Simulation summary

- restructured, hydroxylated h-La2O3(0001) surface bearing OH, after OH-to-Br exchange at 7.5 sites per nm², 1.20 nm² cell: r2SCAN+rVV10 (remark: a rebuilt layer, which a real surface needn't reach; from a provisional projection) mean Br-La ICOHP (added Br bonded to 4 La, with at least one of those over 0.6 Å above it) -1.52 eV, mean Br-La bond order ICOBI (added Br bonded to 4 La, with at least one of those over 0.6 Å above it) 0.24